Relaxed structures from a DFT study of interstitial H at the threading edge (a-type) dislocation in AlN (P63mc)

They can include metastable forms and reference structures, such as a clean host or a free molecule. Learned potentials proposed many of the starting structures, and made any amorphous part.

The defect in the dipole's cell (Al340HN340, charge -3), relaxed in r2SCAN:
681
Lattice="26.4386 0 -0.0002 1.6211 26.9622 -0.0001 0 0 9.9566" pbc="T T T"
N 8.994 9.064 1.831
N 22.223 16.229 1.826
N 25.127 16.357 1.849
N 23.646 18.903 1.777
N 18.035 19.404 1.845
N 24.231 21.798 1.848
N 19.834 21.982 1.833
N 22.165 0.126 1.898
N 18.892 0.168 1.901
N 25.479 0.256 1.897
N 2.364 0.436 1.898
N 15.557 0.38 1.901
N 5.674 0.612 1.901
N 12.233 0.596 1.902
N 8.953 0.69 1.903
N 20.549 2.809 1.899
N 23.781 2.819 1.899
N 0.619 2.934 1.9
N 17.308 2.9 1.902
N 3.936 3.11 1.902
N 14 3.093 1.905
N 7.293 3.319 1.906
N 10.642 3.32 1.907
N 18.999 5.52 1.899
N 22.171 5.475 1.896
N 25.355 5.514 1.898
N 2.144 5.641 1.904
N 15.796 5.646 1.905
N 5.441 5.859 1.912
N 12.508 5.873 1.915
N 8.977 6.258 1.941
N 20.658 8.193 1.888
N 23.717 8.18 1.888
N 17.621 8.297 1.889
N 26.773 8.263 1.89
N 3.341 8.447 1.888
N 14.638 8.482 1.888
N 6.223 8.737 1.866
N 11.769 8.764 1.866
N 22.198 10.887 1.876
N 25.185 10.927 1.879
N 19.222 10.974 1.878
N 1.699 11.095 1.883
N 16.289 11.165 1.882
N 4.602 11.352 1.881
N 13.386 11.39 1.879
N 7.496 11.612 1.868
N 10.49 11.623 1.867
N 20.733 13.632 1.86
N 23.687 13.586 1.861
N 26.617 13.742 1.873
N 17.831 13.859 1.873
N 3.078 14 1.882
N 14.913 14.057 1.877
N 6.001 14.221 1.88
N 11.985 14.244 1.877
N 8.993 14.303 1.878
N 19.37 16.555 1.855
N 1.561 16.657 1.876
N 16.436 16.736 1.866
N 4.495 16.863 1.881
N 13.489 16.899 1.877
N 7.483 16.973 1.883
N 10.495 16.984 1.882
N 21.037 19.265 1.872
N 26.413 19.303 1.861
N 2.915 19.502 1.877
N 5.927 19.626 1.885
N 15.053 19.557 1.874
N 8.976 19.678 1.886
N 12.026 19.653 1.883
N 27.476 22.057 1.879
N 4.218 22.221 1.888
N 16.748 22.175 1.863
N 7.376 22.321 1.891
N 10.515 22.346 1.89
N 13.639 22.294 1.885
N 22.137 24.355 1.899
N 25.544 24.525 1.891
N 18.706 24.632 1.891
N 2.438 24.734 1.891
N 5.71 24.897 1.895
N 15.393 24.863 1.892
N 8.943 24.989 1.897
N 12.157 24.979 1.896
H 20.46 21.213 2.115
Al 22.202 17.976 2.435
Al 22.159 1.931 2.476
Al 18.915 1.972 2.477
Al 25.437 2.045 2.478
Al 2.308 2.22 2.48
Al 15.621 2.166 2.481
Al 5.643 2.407 2.481
Al 12.29 2.389 2.482
Al 8.968 2.496 2.482
Al 20.573 4.605 2.481
Al 23.766 4.615 2.481
Al 0.553 4.722 2.484
Al 17.374 4.695 2.483
Al 3.829 4.891 2.487
Al 14.116 4.878 2.488
Al 7.19 5.102 2.509
Al 10.758 5.105 2.508
Al 19.106 7.318 2.485
Al 22.182 7.272 2.484
Al 25.269 7.311 2.486
Al 1.903 7.43 2.49
Al 16.06 7.442 2.489
Al 4.91 7.621 2.494
Al 13.075 7.638 2.493
Al 7.746 7.926 2.499
Al 10.257 7.947 2.504
Al 20.686 9.992 2.481
Al 23.699 9.976 2.481
Al 17.701 10.101 2.483
Al 26.706 10.06 2.485
Al 3.23 10.244 2.487
Al 14.764 10.29 2.484
Al 6.134 10.514 2.485
Al 11.864 10.54 2.484
Al 8.998 10.762 2.484
Al 22.195 12.679 2.472
Al 25.183 12.716 2.477
Al 19.227 12.775 2.474
Al 1.692 12.892 2.482
Al 16.318 12.98 2.477
Al 4.6 13.144 2.485
Al 13.402 13.185 2.481
Al 7.515 13.364 2.488
Al 10.481 13.376 2.487
Al 20.716 15.424 2.46
Al 23.691 15.363 2.462
Al 26.626 15.531 2.474
Al 17.859 15.686 2.467
Al 3.079 15.799 2.481
Al 14.931 15.861 2.475
Al 6.013 15.998 2.486
Al 11.981 16.023 2.483
Al 8.995 16.075 2.487
Al 25.097 18.13 2.458
Al 19.495 18.413 2.459
Al 1.491 18.458 2.474
Al 16.525 18.539 2.465
Al 4.446 18.65 2.481
Al 13.53 18.689 2.477
Al 7.464 18.755 2.483
Al 10.502 18.767 2.482
Al 22.969 20.467 2.46
Al 25.949 21.052 2.456
Al 18.239 21.171 2.466
Al 2.669 21.276 2.468
Al 15.181 21.343 2.469
Al 5.821 21.408 2.476
Al 12.076 21.44 2.477
Al 8.956 21.463 2.479
Al 23.897 23.564 2.455
Al 20.321 23.655 2.481
Al 27.26 23.823 2.464
Al 16.997 23.926 2.467
Al 4.107 24 2.471
Al 7.346 24.107 2.476
Al 10.552 24.133 2.476
Al 13.757 24.074 2.473
Al 22.139 26.191 2.468
Al 25.464 26.314 2.469
Al 18.802 26.403 2.475
Al 2.357 26.512 2.473
Al 15.479 26.639 2.476
Al 5.671 26.684 2.476
Al 8.949 26.783 2.477
Al 12.2 26.77 2.477
N 8.998 10.731 4.34
N 23.696 15.335 4.338
N 20.699 15.368 4.337
N 22.154 17.959 4.297
N 25.106 18.101 4.324
N 19.393 18.281 4.332
N 23.099 20.57 4.272
N 18.175 21.175 4.333
N 18.912 2.006 4.39
N 22.165 1.964 4.388
N 25.444 2.079 4.387
N 15.615 2.201 4.392
N 2.314 2.254 4.389
N 5.649 2.438 4.395
N 12.28 2.423 4.397
N 8.966 2.523 4.397
N 20.576 4.621 4.386
N 23.77 4.633 4.386
N 0.554 4.743 4.387
N 17.375 4.713 4.389
N 3.827 4.915 4.393
N 14.116 4.901 4.395
N 7.206 5.137 4.4
N 10.737 5.14 4.403
N 19.11 7.312 4.378
N 22.184 7.27 4.378
N 25.268 7.309 4.378
N 1.892 7.424 4.377
N 16.072 7.429 4.378
N 4.881 7.598 4.372
N 13.104 7.61 4.373
N 7.713 7.842 4.352
N 10.285 7.852 4.354
N 20.684 9.972 4.369
N 23.704 9.96 4.37
N 26.714 10.044 4.373
N 17.693 10.075 4.371
N 3.239 10.223 4.374
N 14.755 10.261 4.374
N 6.139 10.485 4.365
N 11.858 10.507 4.364
N 22.197 12.649 4.357
N 19.211 12.736 4.36
N 25.196 12.693 4.362
N 1.712 12.867 4.37
N 16.294 12.94 4.368
N 4.618 13.118 4.372
N 13.382 13.155 4.369
N 7.524 13.341 4.363
N 10.471 13.352 4.362
N 26.647 15.503 4.358
N 17.819 15.621 4.356
N 3.098 15.773 4.37
N 14.902 15.829 4.365
N 6.024 15.979 4.37
N 11.964 16.002 4.368
N 8.992 16.06 4.37
N 1.503 18.434 4.362
N 16.478 18.51 4.355
N 4.454 18.637 4.373
N 7.463 18.747 4.375
N 13.504 18.674 4.369
N 10.491 18.758 4.374
N 26.014 21.073 4.368
N 2.691 21.283 4.378
N 15.145 21.347 4.369
N 5.826 21.414 4.381
N 12.059 21.443 4.378
N 8.951 21.468 4.381
N 23.914 23.627 4.377
N 20.362 23.685 4.379
N 27.273 23.862 4.38
N 4.115 24.025 4.384
N 16.988 23.968 4.38
N 7.348 24.126 4.385
N 13.746 24.098 4.383
N 10.547 24.15 4.385
N 22.142 26.242 4.39
N 18.799 26.446 4.387
N 25.475 26.362 4.384
N 2.367 26.552 4.385
N 5.677 26.715 4.389
N 15.468 26.679 4.389
N 8.949 26.808 4.39
N 12.194 26.798 4.39
Al 5.429 5.867 4.949
Al 12.529 5.877 4.948
Al 8.991 6.312 4.87
Al 22.194 16.268 4.939
Al 19.358 16.541 4.946
Al 23.555 18.934 4.922
Al 18.067 19.395 4.94
Al 20.929 19.368 4.921
Al 24.241 21.791 4.936
Al 22.157 0.138 4.958
Al 18.884 0.175 4.959
Al 25.472 0.276 4.962
Al 15.57 0.387 4.965
Al 2.36 0.46 4.966
Al 5.676 0.631 4.966
Al 12.243 0.608 4.966
Al 8.959 0.702 4.966
Al 20.547 2.816 4.965
Al 23.778 2.833 4.964
Al 17.309 2.91 4.965
Al 0.615 2.955 4.966
Al 3.933 3.133 4.966
Al 14.008 3.107 4.965
Al 7.295 3.342 4.96
Al 10.647 3.338 4.961
Al 19.004 5.524 4.966
Al 22.17 5.481 4.967
Al 25.349 5.525 4.966
Al 2.133 5.653 4.964
Al 15.81 5.652 4.963
Al 20.658 8.192 4.969
Al 23.715 8.181 4.97
Al 17.626 8.291 4.97
Al 26.767 8.263 4.972
Al 3.333 8.437 4.974
Al 14.649 8.467 4.972
Al 6.226 8.706 4.966
Al 11.768 8.728 4.966
Al 8.996 9.007 4.953
Al 22.195 10.886 4.968
Al 25.185 10.925 4.97
Al 19.217 10.968 4.968
Al 1.703 11.086 4.973
Al 16.285 11.152 4.968
Al 4.612 11.335 4.973
Al 13.381 11.372 4.971
Al 7.508 11.586 4.972
Al 10.484 11.598 4.972
Al 20.724 13.631 4.96
Al 23.68 13.593 4.962
Al 26.619 13.738 4.968
Al 17.822 13.846 4.96
Al 3.087 13.986 4.971
Al 14.909 14.045 4.966
Al 6.013 14.205 4.974
Al 11.98 14.23 4.972
Al 8.996 14.291 4.973
Al 25.108 16.364 4.956
Al 1.555 16.645 4.964
Al 16.444 16.729 4.957
Al 4.496 16.85 4.973
Al 13.492 16.89 4.968
Al 7.486 16.965 4.974
Al 10.498 16.976 4.973
Al 26.363 19.289 4.954
Al 2.892 19.491 4.97
Al 5.919 19.621 4.974
Al 12.034 19.649 4.971
Al 15.068 19.55 4.962
Al 8.976 19.675 4.973
Al 19.975 21.745 5.011
Al 27.47 22.065 4.963
Al 4.21 22.228 4.968
Al 16.777 22.164 4.968
Al 7.375 22.327 4.971
Al 10.522 22.349 4.97
Al 13.655 22.293 4.969
Al 22.11 24.364 4.953
Al 25.523 24.543 4.955
Al 18.746 24.604 4.976
Al 2.425 24.754 4.963
Al 5.707 24.913 4.967
Al 15.416 24.869 4.966
Al 8.948 25 4.968
Al 12.17 24.987 4.967
N 6.223 8.737 6.845
N 11.769 8.764 6.844
N 8.994 9.064 6.809
N 7.496 11.612 6.846
N 10.49 11.623 6.845
N 20.733 13.629 6.838
N 23.689 13.582 6.839
N 22.227 16.215 6.8
N 25.126 16.36 6.829
N 19.371 16.552 6.836
N 16.436 16.736 6.846
N 23.637 18.919 6.77
N 26.41 19.303 6.838
N 18.04 19.402 6.825
N 24.196 21.794 6.84
N 19.816 22.031 6.834
N 22.165 0.131 6.877
N 18.892 0.18 6.879
N 25.478 0.256 6.875
N 2.363 0.436 6.876
N 15.55 0.397 6.879
N 5.674 0.612 6.879
N 12.232 0.598 6.88
N 8.953 0.69 6.882
N 20.551 2.812 6.876
N 23.781 2.821 6.877
N 0.619 2.934 6.878
N 17.307 2.904 6.881
N 3.936 3.109 6.88
N 13.997 3.098 6.883
N 7.293 3.319 6.884
N 10.641 3.321 6.886
N 18.999 5.521 6.877
N 22.172 5.476 6.875
N 25.356 5.515 6.877
N 2.145 5.641 6.882
N 15.795 5.648 6.884
N 5.441 5.859 6.89
N 12.507 5.875 6.893
N 8.977 6.258 6.919
N 20.658 8.193 6.866
N 23.718 8.18 6.866
N 17.621 8.297 6.868
N 26.773 8.263 6.868
N 3.341 8.447 6.867
N 14.638 8.483 6.866
N 22.198 10.886 6.854
N 25.185 10.925 6.857
N 19.222 10.973 6.856
N 1.699 11.096 6.862
N 16.289 11.165 6.861
N 4.602 11.352 6.859
N 13.386 11.391 6.857
N 26.616 13.743 6.851
N 17.83 13.859 6.852
N 3.078 14.001 6.86
N 14.912 14.057 6.855
N 6.001 14.221 6.858
N 11.985 14.244 6.855
N 8.992 14.303 6.856
N 1.561 16.657 6.854
N 4.495 16.863 6.86
N 13.489 16.899 6.856
N 7.483 16.973 6.861
N 10.495 16.984 6.86
N 21.055 19.234 6.853
N 2.913 19.502 6.856
N 5.926 19.626 6.863
N 15.053 19.555 6.852
N 8.975 19.678 6.865
N 12.026 19.653 6.862
N 27.465 22.054 6.862
N 4.215 22.22 6.867
N 16.745 22.17 6.851
N 7.375 22.32 6.869
N 10.515 22.346 6.869
N 13.639 22.293 6.865
N 22.14 24.372 6.881
N 25.541 24.524 6.87
N 2.436 24.733 6.87
N 18.688 24.684 6.878
N 5.709 24.896 6.873
N 15.392 24.865 6.871
N 8.943 24.989 6.875
N 12.157 24.979 6.874
Al 22.196 12.678 7.45
Al 20.716 15.421 7.438
Al 23.694 15.357 7.441
Al 17.859 15.687 7.445
Al 22.212 17.954 7.416
Al 25.09 18.138 7.434
Al 19.504 18.421 7.436
Al 16.531 18.544 7.443
Al 22.818 20.469 7.42
Al 25.918 21.047 7.43
Al 18.314 21.19 7.418
Al 2.662 21.276 7.446
Al 15.187 21.342 7.447
Al 20.302 23.633 7.442
Al 23.881 23.563 7.432
Al 27.255 23.821 7.442
Al 17.009 23.924 7.438
Al 4.106 23.999 7.45
Al 13.759 24.073 7.45
Al 22.136 26.196 7.445
Al 25.462 26.313 7.447
Al 22.16 1.934 7.454
Al 18.917 1.978 7.455
Al 25.436 2.045 7.456
Al 2.308 2.22 7.458
Al 15.617 2.175 7.46
Al 5.643 2.407 7.46
Al 12.29 2.39 7.46
Al 8.968 2.496 7.46
Al 20.574 4.607 7.459
Al 23.766 4.616 7.459
Al 0.553 4.722 7.462
Al 17.374 4.698 7.462
Al 3.829 4.891 7.466
Al 14.114 4.882 7.467
Al 7.19 5.102 7.487
Al 10.757 5.106 7.487
Al 19.106 7.319 7.463
Al 22.182 7.273 7.462
Al 25.269 7.311 7.464
Al 1.903 7.43 7.469
Al 16.06 7.443 7.467
Al 4.91 7.621 7.472
Al 13.075 7.639 7.471
Al 7.746 7.926 7.477
Al 10.257 7.947 7.482
Al 20.686 9.991 7.459
Al 23.7 9.976 7.46
Al 17.701 10.101 7.461
Al 26.706 10.06 7.464
Al 3.23 10.245 7.465
Al 14.764 10.29 7.462
Al 6.134 10.514 7.463
Al 11.864 10.541 7.462
Al 8.998 10.762 7.462
Al 25.184 12.714 7.455
Al 19.227 12.774 7.452
Al 1.692 12.893 7.46
Al 16.318 12.98 7.455
Al 4.6 13.144 7.463
Al 13.402 13.185 7.459
Al 7.515 13.364 7.466
Al 10.48 13.376 7.465
Al 26.625 15.534 7.452
Al 3.079 15.799 7.459
Al 14.931 15.862 7.453
Al 6.013 15.998 7.465
Al 11.981 16.023 7.462
Al 8.995 16.075 7.465
Al 1.487 18.459 7.452
Al 4.445 18.65 7.459
Al 13.531 18.689 7.455
Al 7.463 18.755 7.462
Al 10.502 18.767 7.46
Al 5.819 21.408 7.454
Al 12.076 21.44 7.455
Al 8.955 21.463 7.457
Al 7.345 24.107 7.454
Al 10.552 24.133 7.454
Al 18.796 26.43 7.456
Al 2.356 26.511 7.452
Al 15.48 26.641 7.453
Al 5.67 26.683 7.454
Al 8.949 26.783 7.456
Al 12.201 26.77 7.455
N 7.713 7.842 9.331
N 10.285 7.852 9.332
N 20.684 9.972 9.348
N 23.704 9.96 9.348
N 17.693 10.075 9.35
N 6.139 10.485 9.344
N 11.858 10.507 9.343
N 8.998 10.731 9.319
N 22.197 12.649 9.335
N 19.21 12.735 9.338
N 25.197 12.692 9.34
N 1.712 12.867 9.348
N 16.295 12.941 9.346
N 4.618 13.118 9.35
N 13.382 13.155 9.347
N 7.524 13.341 9.341
N 10.471 13.352 9.34
N 23.697 15.333 9.318
N 20.699 15.367 9.316
N 26.647 15.503 9.336
N 17.821 15.623 9.335
N 3.098 15.773 9.348
N 14.903 15.83 9.344
N 6.024 15.979 9.349
N 11.964 16.002 9.347
N 8.992 16.06 9.348
N 22.154 17.951 9.28
N 25.107 18.101 9.3
N 19.4 18.288 9.312
N 1.502 18.434 9.341
N 16.48 18.513 9.335
N 13.504 18.674 9.348
N 23.055 20.568 9.252
N 26.002 21.069 9.344
N 18.171 21.181 9.306
N 15.143 21.345 9.349
N 18.912 2.008 9.369
N 22.164 1.963 9.367
N 25.444 2.078 9.365
N 15.614 2.204 9.372
N 2.313 2.254 9.368
N 5.649 2.438 9.374
N 12.28 2.424 9.375
N 8.966 2.523 9.375
N 20.576 4.621 9.365
N 23.77 4.632 9.364
N 0.554 4.743 9.366
N 17.375 4.714 9.368
N 3.827 4.915 9.371
N 14.116 4.902 9.374
N 7.206 5.137 9.379
N 10.736 5.141 9.382
N 19.11 7.313 9.356
N 22.184 7.27 9.356
N 25.268 7.309 9.356
N 1.892 7.424 9.356
N 16.072 7.429 9.356
N 4.881 7.598 9.35
N 13.104 7.611 9.351
N 26.714 10.043 9.351
N 3.239 10.223 9.352
N 14.755 10.261 9.352
N 4.454 18.637 9.351
N 7.463 18.747 9.354
N 10.491 18.758 9.353
N 2.687 21.282 9.356
N 5.825 21.414 9.359
N 12.058 21.443 9.356
N 8.951 21.468 9.359
N 23.907 23.626 9.358
N 20.349 23.682 9.366
N 27.27 23.861 9.358
N 4.114 24.025 9.362
N 16.985 23.972 9.357
N 7.347 24.126 9.363
N 13.745 24.098 9.361
N 10.547 24.15 9.363
N 22.139 26.241 9.37
N 25.474 26.36 9.363
N 18.798 26.456 9.373
N 2.366 26.551 9.363
N 5.677 26.715 9.367
N 15.467 26.682 9.367
N 8.949 26.808 9.368
N 12.193 26.798 9.368
Al 8.991 6.312 9.848
Al 19.967 21.745 9.819
Al 22.156 0.136 9.935
Al 18.885 0.178 9.938
Al 25.471 0.275 9.94
Al 15.567 0.39 9.944
Al 2.359 0.46 9.944
Al 5.675 0.631 9.945
Al 12.242 0.609 9.944
Al 8.959 0.702 9.944
Al 20.548 2.817 9.943
Al 23.778 2.832 9.943
Al 17.309 2.911 9.943
Al 0.615 2.955 9.944
Al 3.933 3.133 9.944
Al 14.007 3.108 9.944
Al 7.295 3.342 9.938
Al 10.646 3.339 9.939
Al 19.004 5.525 9.945
Al 22.17 5.482 9.945
Al 25.349 5.525 9.945
Al 2.132 5.653 9.943
Al 15.81 5.652 9.942
Al 5.429 5.866 9.927
Al 12.529 5.877 9.927
Al 20.658 8.192 9.948
Al 23.715 8.181 9.948
Al 17.626 8.291 9.949
Al 6.226 8.706 9.944
Al 11.768 8.729 9.944
Al 8.996 9.007 9.931
Al 22.195 10.886 9.946
Al 25.185 10.925 9.949
Al 19.217 10.968 9.946
Al 16.285 11.152 9.946
Al 13.381 11.372 9.949
Al 10.484 11.598 9.95
Al 20.724 13.631 9.938
Al 23.681 13.592 9.941
Al 26.619 13.738 9.946
Al 17.823 13.848 9.938
Al 3.087 13.986 9.949
Al 14.909 14.045 9.944
Al 11.98 14.23 9.95
Al 22.195 16.264 9.921
Al 25.108 16.365 9.933
Al 19.36 16.546 9.919
Al 1.554 16.645 9.942
Al 16.445 16.73 9.933
Al 13.493 16.889 9.946
Al 23.555 18.935 9.881
Al 26.362 19.288 9.932
Al 18.07 19.401 9.91
Al 20.943 19.382 9.885
Al 2.891 19.491 9.948
Al 15.068 19.549 9.94
Al 12.034 19.649 9.949
Al 24.229 21.782 9.89
Al 27.464 22.062 9.934
Al 4.209 22.228 9.945
Al 16.77 22.167 9.926
Al 7.374 22.327 9.949
Al 10.522 22.349 9.948
Al 13.653 22.293 9.945
Al 22.107 24.361 9.922
Al 25.52 24.541 9.931
Al 18.739 24.614 9.932
Al 2.424 24.753 9.941
Al 5.706 24.913 9.945
Al 15.414 24.871 9.94
Al 8.948 25 9.946
Al 12.169 24.988 9.945
Al 26.767 8.263 9.95
Al 3.333 8.437 9.952
Al 14.649 8.468 9.95
Al 1.703 11.086 9.951
Al 4.612 11.335 9.951
Al 7.508 11.586 9.95
Al 6.013 14.205 9.952
Al 8.996 14.291 9.951
Al 4.496 16.85 9.951
Al 7.486 16.965 9.953
Al 10.498 16.976 9.951
Al 5.919 19.621 9.952
Al 8.976 19.675 9.952
